Simulation summary

formula & case & theory & remark & lower end of the Si–Si bond-length range [angstrom] & largest bond length d(Si–Si) [angstrom] & Si–Hf bond length to the adsorbate [angstrom] \\
\hline
bare Si(100), with buckled dimers (p(2×2)) & surface Si atom (bonded to 3 Si, and to Hf of the adsorbate; 0.2 Å below the adsorbate-free surface's top heavy atom; one of 2 alike) beside reacted HfCl4 (split into Cl2Hf (on Si) and 2 × Cl (on Si)), coverage 0.85 per nm² & r2SCAN+rVV10 & other products may be lower & 2.37 & 2.43 & 2.64 \\